Computed values

Ag3TiF7 (space group R3m) by PBEsol => static dielectric constant ε_0 11
alpha-SrSiO3 by r2SCAN50 => theoretical E_gap 9.6 eV
tetragonal MgY2Ag (space group P4/mmm) by vdW-DF3-opt1 => bulk elastic modulus 56 GPa
tetragonal Ti2TaNbN4 (space group I4/mmm) by BLYP => volume per atom 11 Å^3/atom
orthorhombic Cd6SeTe5 (space group Pmm2) by HSE06 => formation enthalpy -0.6 eV/atom
trigonal HfTiSnO6 (space group P312) by HSE06 => theoretical E_gap 3.7 eV
monoclinic BaWAs3 (space group C2/m), under 1.5 GPa by PET-OMAD-S (machine-learned potential) => lowest zone-centre optic mode frequency (negative when imaginary) 57.49 cm^-1
rhombohedral B4PAsSb2 (space group R3m) by HSE06 => theoretical E_gap 1.1 eV